First-principles data

PBE0 gives S on O's site next to S on O's site in monoclinic HfO2 (space group P21/c) (remark: a level of S_O–S_O may be missing) a pairing energy for S_O (q = +2) + S_O (q = +2) → (S_O-S_O) (q = +4) (> 0 is attractive) of 0.35 eV, a pairing energy for S_O (q = 0) + S_O (q = +2) → (S_O-S_O) (q = +2) (> 0 is attractive) of 1.38 eV, a pairing energy for S_O (q = 0) + S_O (q = 0) → (S_O-S_O) (q = 0) (> 0 is attractive) of 0.50 eV and a pairing energy for S_O (q = -1) + S_O (q = 0) → (S_O-S_O) (q = -1) (> 0 is attractive) of 0.58 eV. hybrid DFT (HSE06) predicts that P incorporated on the C sublattice neighboring a F interstitial defect in 4H-silicon carbide (remark: P_C–F_i(+2) is lower with its parts further apart) has a pairing energy for p-type limit, E_F = E_v (> 0 is attractive) of -0.61 eV. hybrid DFT (HSE06) predicts that Hf incorporated on the Ga sublattice neighboring S incorporated on the O sublattice in monoclinic gallium oxide has a pairing energy for Hf_Ga (q = +1) + S_O (q = +2) → (Hf_Ga-S_O) (q = +3) (> 0 is attractive) of -1.07 eV and a pairing energy for Hf_Ga (q = +1) + S_O (q = 0) → (Hf_Ga-S_O) (q = +1) (> 0 is attractive) of -0.56 eV. hybrid DFT (HSE06) gives C on O's site next to Mg on Si's site in alpha-quartz SiO2 (space group P3221) (remark: C_O–Mg_Si(+1) may not be converged) a pairing energy for E_F = E_v + E_g/2 (> 0 is attractive) of 2.92 eV. DFT (r2SCAN) gives Si incorporated on the Al sublattice neighboring Si incorporated on the Al sublattice in theta-alumina a pairing energy for Si_Al (q = +1) + Si_Al (q = +1) → (Si_Al-Si_Al) (q = +2) (> 0 is attractive) of -0.40 eV, a pairing energy for Si_Al (q = -1) + Si_Al (q = +1) → (Si_Al-Si_Al) (q = 0) (> 0 is attractive) of 1.46 eV and a pairing energy for Si_Al (q = -1) + Si_Al (q = -1) → (Si_Al-Si_Al) (q = -2) (> 0 is attractive) of 1.24 eV. DFT (r2SCAN) gives Hf incorporated on the Zr sublattice neighboring a F interstitial defect in monoclinic zirconia (remark: Hf_Zr–F_i can rearrange into a lower defect; F_i can rearrange into a lower defect) a pairing energy for Hf_Zr (q = 0) + Fᵢ (q = -1) → (Hf_Zr-Fᵢ) (q = -1) (> 0 is attractive) of 0.00 eV. hybrid DFT (HSE06) gives C on N's site next to S on N's site in wurtzite GaN (space group P63mc) (remark: the host may rearrange around C_N(+3)) a pairing energy for p-type limit, E_F = E_v (> 0 is attractive) of -0.13 eV. PBE0 gives Sr incorporated on the Hf sublattice neighboring Ta incorporated on the Hf sublattice in ordered Hf₀.₅Zr₀.₅O₂ (space group #7) (chemically ordered alloy) (remark: some electrons of Sr_Hf–Ta_Hf(-5) may be the host's own; Sr_Hf–Ta_Hf(-5) may not be converged; some electrons of Ta_Hf(-3) may be the host's own) a pairing energy for Sr_Hf (q = -2) + Ta_Hf (q = -3) → (Sr_Hf-Ta_Hf) (q = -5) (> 0 is attractive) of -0.61 eV.